We ran r2SCAN+SOC on the Au3In4Sb2 (010) surface (Immm) (9.4 Å film) and found that its work function is 4.50 eV. We ran optB86b-vdW on Y2Fe2In (P2/m) and found that its density of electronic states g(E) within roughly 0.4 eV on either side of the Fermi level is 0.955 states/eV per atom. We ran DFT-r2SCAN on the (010) surface of Ba7Sb4O (C2/m) (8.5 Å film) and found that its γ_surf is 0.47 J/m2. When substitutional phosphorus on the oxygen site (P_O) (4-fold site) in ZnVO3 (Cmcm) (1 in 18) is calculated with DFT-HSE06 (remark: doubtful: it includes the strain energy of another functional's geometry), the substitution energy E_sub is 6.11 eV. When La2AsTe (P4/mmm) is calculated with r2SCAN+SOC, the density of electronic states g(E) within roughly 0.2 eV on either side of the Fermi level is 0.396 states/eV per atom and the average Fermi velocity is 6.666 10⁵ m/s. When the BiAs3Se6 (010) surface (P21/m) (7.7 Å film) is calculated with WC, the CBM depth below vacuum is 4.43 eV. When a neutral tantalum vacancy defect (Vac_Ta) (site 5 of 7) in Ta13Nb3 (Amm2) (32-atom cell) is calculated with DFT-r2SCAN (remark: doubtful), the density of electronic states g(E) within roughly 0.4 eV on either side of the Fermi level is 1.157 states/eV per atom. When substitutional nitrogen on the oxygen site (N_O) (6-fold site) in Ca6TaO8 (I4/mmm) (1 in 16) is calculated with DFT-PBEsol, the density of electronic states g(E) within roughly 0.4 eV on either side of the Fermi level is 0.242 states/eV per atom. We ran DFT-r2SCAN on the Cd4HgO5 (001) surface (I4/m) (7.1 Å film) and found that its γ_surf is 0.73 J/m2. We ran GAM on LaInO (P4/nmm) (remark: doubtful: it includes the strain energy of another functional's geometry) and found that its heat of formation is -1.80 eV per atom. When Cd4S3Te (Cm) is calculated with DFT-r2SCAN, the calculated max. energy gap near EF is 0.846 eV and the calculated ε(lowest unoccupied) − ε(highest occupied) is 0.846 eV. When substitutional silicon on the indium site (Si_In) in InGa2Al3As6 (Pmm2) (1 in 4) is calculated with DFT-HSE06, the calculated max. energy gap near EF is 1.588 eV and the calculated ε(lowest unoccupied) − ε(highest occupied) is 0.000 eV. We ran DFT-r2SCAN on S substituting for Se in CuAlSeTe (I212121) (1 in 8) and found that its unit-cell edge length a is 5.815 Å, its lattice parameter b is 5.821 Å, its c is 11.45 Å, its avg. dopant–NN distance (4 neighbors) is 2.325 Å and its change in average atomic volume is -0.937 %. We ran DFT-HSE06 on the (101) surface of Pd4Bi3 (I4/mmm) (10.4 Å film) (remark: doubtful: it includes the strain energy of another functional's geometry) and found that its γ_surf is 0.77 J/m2. When substitutional tellurium on the sulfur site (Te_S) (4-fold site) in V3S4 (P63/m) (1 in 16) is calculated with HSE12, the density of electronic states g(E) within roughly 0.4 eV on either side of the Fermi level is 0.170 states/eV per atom. We ran LDA+U on substitutional antimony on the bismuth site (Sb_Bi) (site 2 of 2) in MgFeBi2O6 (R3) (1 in 8) and found that its density of electronic states g(E) within roughly 0.4 eV on either side of the Fermi level is 0.170 states/eV per atom, its spin polarization around the Fermi energy is 63.69 %, its net spin magnetic moment per cell is 18 μ_B and its largest single-site spin moment (m_max) is 4.070 μ_B. When the (100) surface of Cu8GaAl2 (P-1) (7.1 Å film) is calculated with DFT-r2SCAN, the work function is 4.34 eV. When substitutional indium on the magnesium site (In_Mg) in karrooite (MgTi2O5) (Cmcm) (1 in 6) is calculated with HLE16, the calculated max. energy gap near EF is 2.571 eV and the calculated ε(lowest unoccupied) − ε(highest occupied) is 0.000 eV. When undoped MgTi2O5 (Cmcm) is measured, the band gap is 3.6 eV (298 K). When a neutral carbon vacancy defect (Va_C) in Ti2VC (P63/mmc) (32-atom cell) is calculated with DFT-r2SCAN (remark: doubtful: the cells may differ in a second way, such as a distortion that only some of them made, so their differences needn't come from the stated change), the largest host-atom relaxation distance is 0.136 Å. We ran TPSS on a neutral In-on-Ta antisite in TaFe4In (F-43m) (24-atom cell, from the pure elements) (remark: doubtful: it includes the strain energy of another functional's geometry) and found that its defect formation energy is 1.09 eV. We ran r2SCAN+D3(BJ) on an isolated sheet of TlOCl (Pmmn) (2 layers) and found that its E_vac − E_VBM is 7.82 eV. When Rh6Zn5B (Immm) is calculated with DFT-PBEsol, the θD^el is 375.9 K. We ran DFT-HSE06 on substitutional cadmium on the iron site (Cd_Fe) in La2FeAlO6 (I4/m) (1 in 4) (remark: not the ground state) and found that its calculated max. energy gap near EF is 1.413 eV, its calculated ε(lowest unoccupied) − ε(highest occupied) is 1.333 eV, its net spin magnetic moment per cell is 14 μ_B and its largest single-site spin moment (m_max) is 4.141 μ_B. When substitutional germanium on the silicon site (Ge_Si) (next to 1 Ir, 4 Ni and 4 Pd) in IrPdNi2Si2 (P4mm) (1 in 8) is calculated with DFT-r2SCAN, the substitution energy E_sub is 0.80 eV. When LuPd4 (I4/m) is calculated with DFT-PBEsol, the calculated Eg is 0.00 eV. When a neutral tin vacancy defect (Vac_Sn) (next to 3 Sb and 3 Se) in Sn6Sb2TeSe3 (P-1) (36-atom cell) is calculated with DFT-PBEsol, the density of electronic states g(E) within roughly 0.4 eV on either side of the Fermi level is 0.481 states/eV per atom. When Cs2O8IBr (I-4m2) is calculated with DFT-r2SCAN, the mean atomic volume is 21.1 A^3/atom. We ran r2SCAN+D3(BJ) on AlInGa3P5 (Cm) (remark: doubtful: it includes the strain energy of another functional's geometry) and found that its heat of formation is -0.51 eV per atom. We ran DFT-HSE06 on the (110) surface of Ag2HgGeS2Te2 (Fmm2) (9.0 Å film) (remark: doubtful: the cells may differ in a second way, such as a distortion that only some of them made, so their differences needn't come from the stated change) and found that its CBM depth below vacuum is 3.83 eV. When the (110) surface of Cd2OSe (Cmc21) (10.8 Å film) is calculated with r2SCAN+D3(BJ)-ATM (remark: doubtful: the cells may differ in a second way, such as a distortion that only some of them made, so their differences needn't come from the stated change), the E_vac − E_VBM is 5.76 eV. When the TaNbMoMn (110) surface (P4mm) (11.0 Å film) is calculated with r2SCAN+rVV10 (remark: doubtful: the cells may be in different spin or electronic states, so their differences needn't come from the stated change), the γ_surf is 3.15 J/m2. When LaRuNiGa2 (P4/nmm) is calculated with HISS, the density of electronic states g(E) within roughly 0.4 eV on either side of the Fermi level is 0.433 states/eV per atom.